formula, space group, theory, result
Li7CuSi2, Pnma, r2SCAN, C44 19.8 GPa; C55 8.2 GPa; C66 27.5 GPa
CaMgPdGa2, Imm2, r2SCAN, C11 77.3 GPa; C12 53.9 GPa; C13 61.3 GPa; C22 81.0 GPa; C23 58.3 GPa; C33 95.9 GPa